Calculations on the gas-phase reaction Ta(NEt)(OMe)3 → Ta(NEt)(OMe)2 + OMe with CCSD(T)//PBE0-D3(BJ) (remark: not checked against measurements) yield a DH_298 (bond dissociation enthalpy) of 475.6 kJ mol⁻¹.